Simulation summary

HfO$_{2}$($\bar{1}$11) (monoclinic, hydroxylated, 2.3 terminal OH nm⁻² + 2.3 bridging OH nm⁻²), surface Hf atom (bonded to 6 O, and to N of the adsorbate; 1.8 Å below the adsorbate-free surface's top heavy atom) beside the adsorbed product of the step O-Sn(NMe2)3* + H2O → O-Sn(NMe2)2(OH)* + HNMe2 (earlier: Sn(NMe2)4 binds at O-H and loses NMe2 as HNMe2), surface coverage 0.76 nm⁻² | r2SCAN ΔSCF on r2SCAN+rVV10 geometries (remark: its lab check passed, but had no case like this; the product may have lower forms; less sure for a transition metal in a compound) | Hf 4f7/2 relative binding energy (substrate line set to zero) 0.09 eV | initial-state part of BE(Hf 4f7/2) − BE(substrate Hf 4f7/2) 0.08 eV | relaxation contribution to the Hf 4f7/2 chemical shift with respect to the substrate peak 0.01 eV